DFT results

According to G0W0 with spin-orbit coupling, tetragonal lutetium stannate (Lu2Sn2O7) (P4_12_12) has a calculated band gap of 4.74 eV. According to r2SCAN meta-GGA, tetragonal Ba3AlO4F (I4/mcm) has a crystallographic density Dx of 5.76 g/cm³, an energy relative to the most stable decomposition products of 23 meV/atom and a cohesive energy per atom of 5.70 eV atom⁻¹. According to HSE06 hybrid DFT, tetragonal CuAu3Ga2Al2Te8 (P-4) has a formation enthalpy of -0.39 eV atom⁻¹. According to r2SCAN+rVV10, orthorhombic hafnium carbodiimide (Hf(CN2)2) (Pnnm) has a crystallographic density Dx of 4.18 g/cm³, an energy relative to the most stable decomposition products of 88 meV/atom and a cohesive energy per atom of 6.50 eV atom⁻¹.